Calculated properties

1. LaScAlGaO6 (space group R3): MACE-MPA-0 (machine-learned potential) K0 170 GPa
2. diamond cubic Si: r²SCAN K0 97 GPa [experiment: bulk modulus = 99 GPa (diamond)]
3. Cd3HgZnTe5 (space group P1): Stillinger-Weber (force field) K0 45 GPa
4. CsScCl3 (space group Pm-3m): GGA-PBE K0 34 GPa
5. AuCu5Sn6 (space group P-3m1): PET-MAD-S 1.6 (machine-learned potential) K0 84 GPa
6. HfTiSi4 (space group F222): PET-OMat-S (machine-learned potential) K0 134 GPa
7. PtPdSi2 (space group Pmc21): PET-OMat-S (machine-learned potential) K0 159 GPa
8. Ag4BrCl3 (space group Pm-3m): GGA-PBE K0 41 GPa
9. CsLiCl2 (space group P4/nmm): PET-OMat-S (machine-learned potential) K0 17 GPa
10. NbVP2 (space group Imm2): PET-MAD-S 1.6 (machine-learned potential) K0 173 GPa
11. Ga2Al3PAs4 (space group I-4m2): PET-MAD-S 1.6 (machine-learned potential) K0 68 GPa
12. Zn3TeO2 (space group Cmc21): MACE-MPA-0 (machine-learned potential) K0 82 GPa
13. WMo2Si6 (space group C222): GGA-PBE K0 211 GPa
14. RbCdBr3 (space group Pm-3m): r²SCAN K0 30 GPa
15. LaPdPt4 (space group Cmmm): PET-OMat-S (machine-learned potential) K0 163 GPa
16. Ba4Sn2TiNbO12 (space group I4/mmm): SevenNet-l3i5 (machine-learned potential) K0 129 GPa
17. Ga2AlAsSb2 (space group Imm2): MACE-MPA-0 (machine-learned potential) K0 53 GPa
18. zinc-blende BSb: AM05 K0 105 GPa
19. CdInGaO4 (space group Imma): r²SCAN K0 160 GPa
20. InGaAlN3 (space group P21): SevenNet-l3i5 (machine-learned potential) K0 159 GPa
21. Ge3Si3N8 (space group P-6): GGA-PBE K0 200 GPa
22. LiNbO3-type LiTaO3: GGA-PBE K0 120 GPa [experiment: bulk modulus = 124.6 GPa (single crystal, 298 K, constant E, Reuss value from measured single-crystal elastic constants)]
23. MgGeO3 (space group C2/m): GGA-PBEsol K0 128 GPa [experiment: MgGeO3 (ilmenite, R-3): bulk modulus = 195 GPa (diamond-anvil powder XRD)]
24. ScGaBi2O6 (space group R3): MACE-MPA-0 (machine-learned potential) K0 91 GPa